Simulation summary

* In4Bi2S9 in P21/m, monoclinic: r2SCAN+rVV10 S vacancy formation energy E_vac at the surface 1.02 eV